Task: estimate the PBEsol result for Cd1 Mg2 Te3 in I4/mmm.
Answer: formation energy -0.63 eV per atom

Task: estimate the r²SCANh result for As1 In4 P1 Sb2 in Aem2 (at 1 GPa).
Answer: theoretical direct band gap 0.595 eV